Calculated properties

With PET-OMAD-S (machine-learned potential), we obtain for GeSi5N8 (Pm, monoclinic) ((010) biaxial strain, ε∥ = -3%, ε⊥ = 0) a strain energy per atom of 35.01 meV/atom and an average in-plane normal stress (+ tensile, − compressive) of -18.14 GPa.
Calculations on Ge5SiN8 (I-4, tetragonal) ([100]–[001] shear strain: +2.25%) with MACE-MPA-0 (machine-learned potential) yield a strain energy per atom of 2.350 meV/atom and a σ_shear of 2.933 GPa.
Calculations on cubic CsSnBr3 (Pm-3m) (+2.4% biaxial strain in the (111) plane) with PET-MAD-S 1.6 (machine-learned potential) yield a strain energy per atom of 3.564 meV/atom and an average in-plane normal stress (+ tensile, − compressive) of 0.609 GPa.
Calculations on wurtzite BeTe (P63mc) (-0.75% uniaxial strain along [11-20]) with DFT (LDA) yield a strain energy per atom of 0.518 meV/atom and a uniaxial normal stress (compression negative) of -0.870 GPa.
With DFT (LDA), we obtain for GaAl2AsSb2 (P3m1, trigonal) ((0001) in-plane biaxial strain of -0.75%) a strain energy per atom of 1.235 meV/atom and an average in-plane normal stress (+ tensile, − compressive) of -1.039 GPa.
Calculations on TiNb2TaC4 (P2/m, monoclinic) (+4.5% [100] uniaxial strain, lateral dimensions fixed) with MACE-MPA-0 (machine-learned potential) yield a strain energy per atom of 36.93 meV/atom and a uniaxial normal stress (compression negative) of 22.64 GPa.
With MACE-MPA-0+D3(BJ) (machine-learned potential), we obtain for Hg5S3Se2 (R3m, rhombohedral) ((0001) in-plane biaxial strain of +2%) a strain energy per atom of 5.147 meV/atom and an average in-plane normal stress (+ tensile, − compressive) of 1.494 GPa.
Calculations on Sb2O5 (P2_1/c, monoclinic) ((100) in-plane biaxial strain of -0.8%) with DFT-r2SCAN yield a strain energy per atom of 1.533 meV/atom and an average in-plane normal stress (+ tensile, − compressive) of -2.696 GPa.
With DFT-PBE, we obtain for Li5TaO5 (C2/m, monoclinic) (uniaxial [100] strain of +0.75%) a strain energy per atom of 0.247 meV/atom and a uniaxial normal stress (compression negative) of 1.060 GPa.
Calculations on NaNb4O5F (P4/mmm, tetragonal) ((001) in-plane biaxial strain of -2%) with PET-OMAD-S (machine-learned potential) yield a strain energy per atom of 15.04 meV/atom and an average in-plane normal stress (+ tensile, − compressive) of -9.923 GPa.
With r²SCAN+D3(BJ)-ATM, we obtain for K2S3 (Cmc2_1, orthorhombic) ((001) in-plane biaxial strain of +1.5%) a strain energy per atom of 1.619 meV/atom and an average in-plane normal stress (+ tensile, − compressive) of 0.646 GPa.
Calculations on Tl3ClBr2 (P-6m2, hexagonal) ([0001]–[1-100] shear strain: +1.12%) with MACE-MPA-0 (machine-learned potential) yield a strain energy per atom of 0.135 meV/atom and a σ_shear of 0.103 GPa.
With DFT-r2SCAN, we obtain for hexagonal Pt2Si (+3.6% [0001] uniaxial strain, lateral dimensions fixed) (remark: doubtful) a strain energy per atom of 13.97 meV/atom.
Calculations on Lu2S3 (R-3c) (+1% uniaxial strain along [11-20]) with SevenNet-0 (machine-learned potential) yield a strain energy per atom of 0.472 meV/atom and a uniaxial normal stress (compression negative) of 0.642 GPa.
With PET-MAD-S 1.6 (machine-learned potential), we obtain for TaSi7C8 (R3m, rhombohedral) (uniaxial [0001] strain of +1.6%) a strain energy per atom of 3.861 meV/atom and a uniaxial normal stress (compression negative) of 7.221 GPa.
With PET-OMAD-S (machine-learned potential), we obtain for rutile GeO2 ((001) in-plane biaxial strain of +1.2%) a strain energy per atom of 2.908 meV/atom and an average in-plane normal stress (+ tensile, − compressive) of 4.002 GPa.
Calculations on In3GaTe2Se2 (P3m1, trigonal) ((0001) in-plane biaxial strain of -3.6%) with PBE+D3(BJ) yield a strain energy per atom of 18.38 meV/atom and an average in-plane normal stress (+ tensile, − compressive) of -2.834 GPa.
Calculations on YNi2B2C (I4/mmm, tetragonal) ((110) in-plane biaxial strain of +1.5%) with MACE-MPA-0 (machine-learned potential) yield a strain energy per atom of 5.416 meV/atom and an average in-plane normal stress (+ tensile, − compressive) of 5.176 GPa.
With CHGNet 0.3.0 (machine-learned potential), we obtain for Ba2ZrVS6 (P-3m1, trigonal) ((11-20) in-plane biaxial strain of +1.5%) a strain energy per atom of 1.613 meV/atom and an average in-plane normal stress (+ tensile, − compressive) of 0.662 GPa.
Calculations on Bi2Sb2S3Te3 (Cm) (+1.5% uniaxial strain along [010], other dimensions held) with PBE+D3(BJ) yield a strain energy per atom of 1.559 meV/atom and a uniaxial normal stress (compression negative) of 1.177 GPa.
With PBE+D3(BJ), we obtain for ZnTe (F-43m) (+3% uniaxial strain along [110]) a strain energy per atom of 4.218 meV/atom and a uniaxial normal stress (compression negative) of 1.710 GPa.
Calculations on Cd3In (Immm) (+1.6% uniaxial strain along [100], other dimensions held) with PET-MAD-S 1.6 (machine-learned potential) yield a strain energy per atom of 1.951 meV/atom and a uniaxial normal stress (compression negative) of 1.592 GPa.
Calculations on CuAu-ordered GaAlN2 (uniaxial [001] strain of -3%) with PET-MAD-S 1.6+D3(BJ) (machine-learned potential) yield a strain energy per atom of 5.175 meV/atom and a uniaxial normal stress (compression negative) of -5.010 GPa.
With MACE-MPA-0 (machine-learned potential), we obtain for MgCo7O8 (P3m1, trigonal) (uniaxial [0001] strain of +0.75%) (remark: not the ground state) a strain energy per atom of 0.297 meV/atom and a uniaxial normal stress (compression negative) of 1.021 GPa.
With PET-OMAD-S (machine-learned potential), we obtain for HfTi2W3N6 (P3m1) (-1% biaxial strain in the (0001) plane) a strain energy per atom of 3.656 meV/atom and an average in-plane normal stress (+ tensile, − compressive) of -6.018 GPa.
Calculations on GeSi6 (R3m, rhombohedral) ((0001) in-plane biaxial strain of -1%) with Tersoff (force field) yield a strain energy per atom of 2.734 meV/atom and an average in-plane normal stress (+ tensile, − compressive) of -2.166 GPa.
With DFT-PBEsol, we obtain for AuPb4 (Ccce, orthorhombic) ([100]–[001] shear strain: +3.6%) (remark: doubtful) a strain energy per atom of 1.393 meV/atom.
With MACE-MPA-0 (machine-learned potential), we obtain for Si4GeCSn2 (Cm, monoclinic) ((001) in-plane biaxial strain of -0.75%) a strain energy per atom of 0.929 meV/atom and an average in-plane normal stress (+ tensile, − compressive) of -0.941 GPa.
Calculations on hexagonal CsMgCl3 (P6_3/mmc, hexagonal) ((0001) in-plane biaxial strain of +1%) with PET-OMat-S+D3(BJ) (machine-learned potential) yield a strain energy per atom of 0.674 meV/atom and an average in-plane normal stress (+ tensile, − compressive) of 0.377 GPa.
With Stillinger-Weber (force field), we obtain for Zn3SeTe2 (Cmc2_1, orthorhombic) ((001) biaxial strain, ε∥ = +4.5%, ε⊥ = 0) a strain energy per atom of 47.48 meV/atom and an average in-plane normal stress (+ tensile, − compressive) of 5.889 GPa.
With PET-OMat-S (machine-learned potential), we obtain for WMoO6 (P4/n) (-2% uniaxial strain along [100]) a strain energy per atom of 2.494 meV/atom and a uniaxial normal stress (compression negative) of -2.850 GPa.
With DFT-PBEsol, we obtain for W2MoSi6 (C222, orthorhombic) ((001) in-plane biaxial strain of +0.5%) a strain energy per atom of 0.902 meV/atom and an average in-plane normal stress (+ tensile, − compressive) of 2.148 GPa.